{"formula": "Ba4Ti3O10", "sg": "I4/mmm, no. 139", "xc": "r²SCAN", "hole mass (harmonic mean over directions) [m_e]": 1.653}
{"formula": "HfZrSi4C6", "sg": "Cm", "xc": "r²SCAN", "hole mass (harmonic mean over directions) [m_e]": 0.861}
{"formula": "C4H5BrClN3", "sg": "P-1, no. 2", "xc": "PBEsol+D3(BJ)", "remark": "doubtful", "hole mass (harmonic mean over directions) [m_e]": 1.769}
{"formula": "CsGeO6Cl", "sg": "P312, no. 149", "xc": "r²SCAN", "remark": "doubtful", "hole mass (harmonic mean over directions) [m_e]": 5.649}